Computed values

[r2SCAN+rVV10] AlN(10-10), with one NH2 on each top Al and one H on each top N, after replacing 4.3 NH2 per nm² by Cl, lateral cell area of 0.93 nm²: mean Bader charge before the modification (surface Al bonded to 1 Cl of the added atoms) = 2.51 e, mean Bader charge after the modification (surface Al bonded to 1 Cl of the added atoms) = 2.50 e, mean length of the intact back bonds to N before the modification (surface Al bonded to 1 Cl of the added atoms) = 1.898 Å, mean length of the intact back bonds to N after the modification (surface Al bonded to 1 Cl of the added atoms) = 1.872 Å
[r2SCAN+rVV10] initially bare Pt(111), after adsorbing 11.2 Cl per nm², 0.80 nm² cell (remark: a rebuilt layer, which a real surface needn't reach; r2SCAN+rVV10's magnetism here may be an artefact): mean Bader charge before the modification (surface Pt bonded to 1 Cl of the added atoms) = -0.05 e, mean Bader charge after the modification (surface Pt bonded to 1 Cl of the added atoms) = 0.16 e, mean length of the intact back bonds to Pt before the modification (surface Pt bonded to 1 Cl of the added atoms) = 2.783 Å, mean length of the intact back bonds to Pt after the modification (surface Pt bonded to 1 Cl of the added atoms) = 2.774 Å
[r2SCAN+rVV10] initially bare wurtzite ZnO(10-10) slab with 6.0 adsorbed HCl per nm², lateral cell area of 1.34 nm²: mean Bader charge before the modification (surface Zn bonded to 2 Cl of the added atoms) = 1.24 e, mean Bader charge after the modification (surface Zn bonded to 2 Cl of the added atoms) = 1.28 e, mean length of the intact back bonds to O before the modification (surface Zn bonded to 2 Cl of the added atoms) = 1.888 Å, mean length of the intact back bonds to O after the modification (surface Zn bonded to 2 Cl of the added atoms) = 2.064 Å
[r2SCAN+rVV10] bare Cu(110) following oxygen adsorption, 11.2 × 10¹⁴ cm⁻² O added, lateral cell area of 0.72 nm² (remark: a rebuilt layer, which a real surface needn't reach; r2SCAN+rVV10's magnetism here may be an artefact): mean Bader charge before the modification (surface Cu bonded to 1 O of the added atoms) = -0.01 e, mean Bader charge after the modification (surface Cu bonded to 1 O of the added atoms) = 0.24 e, mean length of the intact back bonds to Cu before the modification (surface Cu bonded to 1 O of the added atoms) = 2.521 Å, mean length of the intact back bonds to Cu after the modification (surface Cu bonded to 1 O of the added atoms) = 2.527 Å
[r2SCAN+rVV10] Si(100)-(2×1), with one H on each dimer atom, after adsorbing 2.5 HF per nm², 1.18 nm² cell (remark: a rebuilt layer, which a real surface needn't reach): mean Bader charge before the modification (surface Si bonded to 1 H of the added atoms) = 0.68 e, mean Bader charge after the modification (surface Si bonded to 1 H of the added atoms) = 1.38 e, mean length of the intact back bonds to Si before the modification (surface Si bonded to 1 H of the added atoms) = 2.356 Å, mean length of the intact back bonds to Si after the modification (surface Si bonded to 1 H of the added atoms) = 2.342 Å
[r2SCAN+rVV10] (010) surface of β-Ga2O3, hydroxylated with 5.8 terminal and 5.8 bridging OH groups per nm², following adsorption of 0.7 HF per nm², lateral cell area of 1.37 nm²: mean Bader charge before the modification (surface Ga bonded to 1 F of the added atoms) = 2.00 e, mean Bader charge after the modification (surface Ga bonded to 1 F of the added atoms) = 2.03 e, mean length of the intact back bonds to O before the modification (surface Ga bonded to 1 F of the added atoms) = 1.937 Å, mean length of the intact back bonds to O after the modification (surface Ga bonded to 1 F of the added atoms) = 1.924 Å
[r2SCAN+rVV10] initially bare α-Al2O3(0001), after adsorbing 5.1 HCl per nm², 1.37 nm² cell: mean Bader charge before the modification (surface O bonded to 1 H of the added atoms) = -1.71 e, mean Bader charge after the modification (surface O bonded to 1 H of the added atoms) = -1.52 e, mean length of the intact back bonds to Al before the modification (surface O bonded to 1 H of the added atoms) = 1.791 Å, mean length of the intact back bonds to Al after the modification (surface O bonded to 1 H of the added atoms) = 1.967 Å
[r2SCAN+rVV10] bare Mo(100) following sulfur adsorption, 7.6 × 10¹⁴ cm⁻² S added, lateral cell area of 0.79 nm² (remark: r2SCAN+rVV10's magnetism here may be an artefact): mean Bader charge before the modification (surface Mo bonded to 1 S of the added atoms) = 0.05 e, mean Bader charge after the modification (surface Mo bonded to 1 S of the added atoms) = 0.11 e, mean length of the intact back bonds to Mo before the modification (surface Mo bonded to 1 S of the added atoms) = 2.695 Å, mean length of the intact back bonds to Mo after the modification (surface Mo bonded to 1 S of the added atoms) = 2.724 Å
[r2SCAN+rVV10] initially bare GaAs(110), after adsorbing 13.3 Cl per nm², 1.35 nm² cell (remark: a rebuilt layer, which a real surface needn't reach): mean Bader charge before the modification (surface Ga bonded to 1 Cl of the added atoms) = 0.73 e, mean Bader charge after the modification (surface Ga bonded to 1 Cl of the added atoms) = 0.95 e, mean length of the intact back bonds to As before the modification (surface Ga bonded to 1 Cl of the added atoms) = 2.460 Å, mean length of the intact back bonds to As after the modification (surface Ga bonded to 1 Cl of the added atoms) = 2.474 Å
[r2SCAN+rVV10] hydroxylated monoclinic HfO2(-111), with 2.3 terminal OH and 2.3 bridging OH per nm², after replacing 3.1 OH per nm² by Br, 1.31 nm² cell: mean Bader charge before the modification (surface Hf bonded to 1 Br of the added atoms) = 2.72 e, mean Bader charge after the modification (surface Hf bonded to 1 Br of the added atoms) = 2.69 e, mean length of the intact back bonds to O before the modification (surface Hf bonded to 1 Br of the added atoms) = 2.151 Å, mean length of the intact back bonds to O after the modification (surface Hf bonded to 1 Br of the added atoms) = 2.137 Å
[r2SCAN+rVV10] bare Al(111) following hydrogen adsorption, 10.9 × 10¹⁴ cm⁻² H added, lateral cell area of 0.83 nm² (remark: a rebuilt layer, which a real surface needn't reach): mean Bader charge before the modification (surface Al bonded to 1 H of the added atoms) = 0.01 e, mean Bader charge after the modification (surface Al bonded to 1 H of the added atoms) = 0.41 e, mean length of the intact back bonds to Al before the modification (surface Al bonded to 1 H of the added atoms) = 2.834 Å, mean length of the intact back bonds to Al after the modification (surface Al bonded to 1 H of the added atoms) = 2.824 Å
[r2SCAN+rVV10] initially bare amorphous InGaZnO4 surface at an adsorbed HBr coverage of 12.0 nm⁻², lateral cell area of 1.16 nm² (remark: a rebuilt layer, which a real surface needn't reach; one patch of a glass that a learned potential made): mean Bader charge before the modification (lifted surface Ga bonded to 1 Br of the added atoms) = 1.89 e, mean Bader charge after the modification (lifted surface Ga bonded to 1 Br of the added atoms) = 1.81 e, mean length of the intact back bonds to O before the modification (lifted surface Ga bonded to 1 Br of the added atoms) = 1.867 Å, mean length of the intact back bonds to O after the modification (lifted surface Ga bonded to 1 Br of the added atoms) = 1.876 Å
[r2SCAN+rVV10] a rearranged form of bare C54-TiSi2(001), after adsorbing 7.7 Cl per nm², 1.57 nm² cell (remark: a rebuilt layer, which a real surface needn't reach): mean Bader charge before the modification (surface Ti bonded to 1 Cl of the added atoms) = 1.24 e, mean Bader charge after the modification (surface Ti bonded to 1 Cl of the added atoms) = 1.43 e, mean length of the intact back bonds to Si, Ti before the modification (surface Ti bonded to 1 Cl of the added atoms) = 2.631 Å, mean length of the intact back bonds to Si, Ti after the modification (surface Ti bonded to 1 Cl of the added atoms) = 2.742 Å
[r2SCAN+rVV10] silanol-terminated alpha-cristobalite SiO2 (101) surface (4.9 single OH/nm²) after a HF uptake of 3.7 molecules/nm², lateral cell area of 1.63 nm²: mean Bader charge before the modification (surface O bonded to 1 H of the added atoms) = -1.45 e, mean Bader charge after the modification (surface O bonded to 1 H of the added atoms) = -1.21 e
[r2SCAN+rVV10] initially bare β-Si3N4(10-10), after adsorbing 2.3 HCl per nm², 1.32 nm² cell (remark: a rebuilt layer, which a real surface needn't reach): mean Bader charge before the modification (surface N bonded to 1 H of the added atoms) = -2.28 e, mean Bader charge after the modification (surface N bonded to 1 H of the added atoms) = -2.03 e, mean length of the intact back bonds to Si before the modification (surface N bonded to 1 H of the added atoms) = 1.614 Å, mean length of the intact back bonds to Si after the modification (surface N bonded to 1 H of the added atoms) = 1.692 Å
[r2SCAN+rVV10] bare Ir(111) following bromine adsorption, 3.9 × 10¹⁴ cm⁻² Br added, lateral cell area of 0.76 nm²: mean Bader charge before the modification (surface Ir bonded to 1 Br of the added atoms) = -0.07 e, mean Bader charge after the modification (surface Ir bonded to 1 Br of the added atoms) = 0.02 e, mean length of the intact back bonds to Ir before the modification (surface Ir bonded to 1 Br of the added atoms) = 2.699 Å, mean length of the intact back bonds to Ir after the modification (surface Ir bonded to 1 Br of the added atoms) = 2.705 Å